* hexagonal SrHfRu6Si4 (P6/mmm, No. 191): DFT-PBEsol unit-cell edge length a 5.474 Å, c-axis lattice parameter 7.268 Å, mass density 8.672 g cm⁻³, mean nearest-neighbour distance 2.517 Å